Computed values

Formula & Space group & Method & Remark & Enthalpy of formation [eV per atom] \\
\hline
GeSi2N4 & R3m, No. 160 & SevenNet-0 (machine-learned potential) & - & -0.6 \\
ScGe2SbTe5 & P3m1 & rSCAN & doubtful: it includes the strain energy of another functional's geometry & -0.4 \\